Q: What does r2SCAN give for a Ba1 Pd2 S4(001) slab (P2₁/m)?
A: The γ_surf is 0.61 J/m^2.

Q: What does r2SCAN give for a K1 Te2 Y1(101̄1) slab (R3̄m)?
A: The γ_surf is 0.44 J/m^2.

Q: What does r2SCAN give for a Mo1 O6 Sn2(001) slab (P4₂/mnm)?
A: The γ_surf is 0.51 J/m^2.

Q: What does r2SCAN give for a Cu1 Hf1 Ir1(010) slab (Cmcm)?
A: The γ_surf is 2.08 J/m^2.

Q: What does r2SCAN give for a Cr1 Mg15 S16(112) slab (I4/mmm)?
A: The γ_surf is 1.09 J/m^2.

Task: estimate the r²SCAN+D4 result for a Cl6 Li2 Te1(0001) slab (P3̄1m).
Answer: γ_surf 0.07 J/m^2

Task: estimate the PBEsol result for the (20-21) surface of GaHf3N2 (P63/mmc).
Answer: γ_surf 1.94 J/m^2

Q: What does r2SCAN give for the (113) surface of Tb2TiAl9 (P4/mmm)?
A: The γ_surf is 1.26 J/m^2.

Q: What does r2SCAN give for a N3 Sc4 Si1(101̄0) slab (P6₃/mmc)?
A: The γ_surf is 1.48 J/m^2.

Task: estimate the r2SCAN result for a Nb4 Ni5 Sn5(001) slab (I4̄) (without spin polarization) (remark: may be polar).
Answer: γ_surf 1.98 J/m^2

Task: estimate the r2SCAN result for a Heusler Cu₂HfAl(111) slab.
Answer: γ_surf 2.03 J/m^2

Q: What does r2SCAN give for an Au1 Bi2 Zr6(112̄1) slab (P6̄2m)?
A: The γ_surf is 1.46 J/m^2.

Q: What does r2SCAN give for a chalcopyrite cadmium tin arsenide(312) slab (I4̄2d)?
A: The γ_surf is 0.66 J/m^2.

Q: What does r2SCAN give for an Ag16 Ga1 Se32 Y15(010) slab (P1)?
A: The γ_surf is 0.47 J/m^2.

Task: estimate the r2SCAN result for an As1 Cs1 O6 Te1(0001) slab (P312).
Answer: γ_surf 0.35 J/m^2

Q: What does r2SCAN give for the (10-1) surface of Ca(OH)2 (P21/c)?
A: The γ_surf is 0.52 J/m^2.
Experiment gives Ca(OH)2 (P-3m1) a mean surface energy of 1.18 J/m² (296 K, total surface energy (enthalpy), heat of solution).